Calculated properties

rev-vdW-DF2 predicts that an atomically thin sheet of manganese selenophosphate (C2/m) (1 layer) has a mean nearest-neighbour (NN) spacing of 2.322 Å, a thickness between the outermost atoms of 3.367 Å and a lattice parameter a of 6.302 Å.
r2SCAN predicts that As₂Ga₃In₂N₃ (C2) has an average volume per atom of 16.9 Å3/atom.
PBE gives the (010) ordered Sc₀.₅In₀.₅N surface (C2/m) (4.9 Å film) an E_vac − E_F of 4.07 eV.
r2SCAN predicts that Sc2Al3Ga (R-3m) has an E_f of -0.57 eV per atom.
EAM (force field) gives CuNi₂ (I4/mmm) an average volume per atom of 11.3 Å3/atom.
LDA gives inverse perovskite barium lithium hydride a static relative permittivity of 13.1.
PBEsol predicts that the (100) AgBiIn surface (Imm2) (8.0 Å film) has a γ_surf of 0.42 J/m².
MACE-MPA-0 (machine-learned potential) gives a neutral V(Hg) center (next to 4 Te) in Hg₃STe₂ (P3m1) (24-atom cell, from the pure elements) an E_form of 0.67 eV.
LDA predicts that S₂Se₂SnTi (P3m1) has an E_f of -0.86 eV per atom.
HSE06@PBE gives Cd₂HgMgSe₄ (Cm) a theoretical band gap E_g of 1.44 eV.
PBEsol gives a Sn(As) center (next to 3 Ga and 1 In) in Al₂As₅Ga₂In (Cm) (1 in 15) a theoretical HOMO-LUMO gap of 0.000 eV.
Stillinger-Weber (force field) gives Cd₂S₃SeZn₂ (Fmm2) an average volume per atom of 23.0 Å3/atom.